Simulation summary

Si(NCO)4 adsorbed on methylated a-SiO₂ (SiOCH model) with 2.8 Si-CH₃ and 1.4 OH per nm² (1.45 nm² cell) was studied in r²SCAN+rVV10 (remark: one patch of a glass that a learned potential made; the slab may have a lower form), where its shortest distance from the molecule's O to the surface's H equals 2.24 Å and its net Bader charge of the adsorbed molecule equals -0.02 e. Within r²SCAN+rVV10, tricarbonyl(trimethylenemethane)ruthenium adsorbed on a full inhibitor layer of aniline (bound by aniline + OH* → C6H6N* + H2O; 2.7 per nm²), less one molecule per cell, on amorphous MoO3 with 4.1 OH per nm² (a model of molybdenum's native oxide) (1.46 nm² cell) (remark: one patch of a glass that a learned potential made) is found to have a shortest distance from the molecule's O to the surface's H of 1.98 Å, a height of the precursor's Ru above the undisturbed layer's top heavy atom of -1.8 Å and a net Bader charge of the adsorbed molecule of 0.02 e. Tricarbonyl(2,3-dimethylbutadiene)ruthenium adsorbed on β-Si₃N₄(0001) functionalized with Si-H (6.0 nm⁻²) and NH (6.0 nm⁻²) (1.50 nm² cell) was studied in r²SCAN+rVV10, where its shortest distance from the molecule's O to the surface's H equals 2.41 Å and its net Bader charge of the adsorbed molecule equals -0.02 e. Within r²SCAN+rVV10, tricarbonyl(trimethylenemethane)ruthenium adsorbed on a full inhibitor layer of aniline (bound by aniline + OH* → C6H6N* + H2O; 3.6 per nm²), less one molecule per cell, on wurtzite CoO(0001) with 5.7 bridging OH per nm² (a model of cobalt's native oxide) (1.40 nm² cell) is found to have a shortest distance from the molecule's O to the surface's H of 2.41 Å, a height of the precursor's Ru above the undisturbed layer's top heavy atom of 1.2 Å and a net Bader charge of the adsorbed molecule of -0.03 e.